Computed values

PBEsol (partly with r²SCAN force constants) + T-matrix gives Cd on C's site in 3C-SiC (space group F-43m) (charge +1, 3 unpaired electrons) (remark: not checked against measurements; the defect's scattering is probably a little low; a weak resonance can come from the cell's size; leaves out scattering by the defect's spin or reorientation; from a small supercell, whose images affect the defect strongly) a frequency of resonant phonon scattering of 2.1 THz.